compound & system & method & remark & energy of the adsorbed products relative to the separated reactants [eV] \\
\hline
clean Ru(0001) & reaction RuO4 → RuO3* + O* at a full inhibitor layer of benzotriazole (bound by benzotriazole → C6H5N3*; 1.9 per nm²), A = 1.57 nm² per cell & optB88-vdW//r²SCAN+rVV10 & not checked against measurements & -4.35 \\